Calculated properties

Formula & Symmetry & System & Theory & Unit cell dimension a [Å] & Lattice parameter c [Å] & Calculated density [g/cm³] & Average nearest-neighbor distance [Å] & Minimum first-shell coordination distance d$_{min}$ of Pt [Å] & First-shell Pt bond distance (max.) [Å] \\
\hline
Sn3Pt2S8Se2 & P3m1 & -1% uniaxial strain along [11-20] & r²SCAN+D3(BJ) & 3.641 & 28.62 & 5.903 & 2.509 & 2.404 & 2.487 \\